Calculations on Si on Mg's site in MgZn3Se4 [P-43m] (an ordered alloy) with r2SCAN (remark: this charge state isn't settled) yield a Bader charge of the Si atom in charge state +2 of 2.08 e and a Bader charge of the Si atom in charge state 0 of 0.86 e.